{"compound": "the aqueous cleavage of the Si-N bond of Si(NH2)F2-N(SiH3)2 (a cluster model of silicon nitride) by H2PO4⁻", "system": "3 further explicit waters, etchant at 1 mol/L, associative path", "method": "r2SCAN-D4/SMD//B3LYP-D4", "remark": "this method missed its lab check", "G_rel of the 4th intermediate (adduct, 25 °C, separated reactants as reference) [kJ mol⁻¹]": -40.6, "G(TS5) − G(separated reactants) for H transfer at 25 °C [kJ mol⁻¹]": -27.5, "ΔG(INT5, adduct) at 25 °C relative to separated reactants [kJ mol⁻¹]": -39.9, "G(TS6, Si-N breaking) − G(separated reactants) at 25 °C [kJ mol⁻¹]": -22.1, "free energy of the product complex with respect to the isolated reactants at 25 °C [kJ mol⁻¹]": -66.6}
{"compound": "aqueous reaction of HF2⁻ and NH4⁺ with SiF3-NHSiH3 (a model cluster for Si3N4) that breaks the Si–N bond", "system": "3 further explicit waters, etchant at 1 mol/L, its parts already together, associative path", "method": "PBE0-D3(BJ)/SMD//B3LYP-D4", "remark": "this method missed its lab check", "G_rel of the 4th intermediate (adduct, 25 °C, separated reactants as reference) [kJ mol⁻¹]": -43.3, "G_rel of the 5th TS (Si-N bond scission, T = 25 °C, referenced to separated reactants) [kJ mol⁻¹]": -13.1}